Calculated properties

According to HSE06 on r2SCAN geometries, a Zn atom (bonded to 4 O; 3.59 Å from the defect) at interstitial H (charge -1; as H on metal; nearest metals Zn at 1.6 Å, Ga at 2.0 Å, Zn at 2.2 Å, Zn at 2.8 Å and Ga at 2.9 Å) in amorphous InGaZnO4 (cooled at 3 K/ps) (remark: such values missed their lab check; a learned potential made the glass; usually not the lowest form at this charge) has a nuclear quadrupole coupling constant C_Q of ⁶⁷Zn of -18.2 MHz.